DFT results

Calculations on BiAsO4 (space group P-4m2) (on the lattice of BiVO4) with DFT-PBE yield a calculated bandgap energy of 0.00 eV. Calculations on MoCoAl10 (space group R-3) (+1.6% biaxial strain in the (0001) plane) with WC yield a calculated bandgap energy of 0.00 eV. Calculations on VScPSb (space group P63mc) (+1.12% shear strain between [0001] and [11-20]) with DFT-PBE (remark: doubtful) yield an average DOS within approximately ±0.2 eV of the Fermi level of 0.336 states/eV per atom. Calculations on CdGe2ZnSe4 (space group P4mm) (at 3 GPa) with rev-vdW-DF2 yield an average DOS within approximately ±0.4 eV of the Fermi level of 0.317 states/eV per atom.